Calculated properties

cluster of 5 Sb atoms on adsorbate-free Ge(100) in the p(2×2) buckled-dimer reconstruction, lowest-energy geometry found, no chemical reaction with the support
functional: rev-vdW-DF2
remark: the same calculation in r2SCAN+rVV10 missed its lab check; may include a change of the surface itself; the intact adatom is only metastable
energy gain per atom on clustering of isolated adatoms (positive if clustering is favourable): 0.31 eV
detachment energy of one atom to an isolated adatom: -0.12 eV

a 5-atom Sn cluster on bare GaAs(110), lowest form found, unreacted with the surface
functional: rev-vdW-DF2
remark: the same calculation in r2SCAN+rVV10 missed its lab check; the flat form isn't level
energy gain per atom on clustering of isolated adatoms (positive if clustering is favourable): 0.40 eV
detachment energy of one atom to an isolated adatom: 0.75 eV
energy required to break up into separate 3- and 2-atom clusters on the surface: 0.94 eV